{"compound": "SiF2(ads) → SiF(ads) + F(ads) on the Ru(0001) surface", "method": "optB88-vdW//rev-vdW-DF2", "remark": "not checked against measurements", "reaction energy for separately adsorbed reactants and products [eV]": 0.61}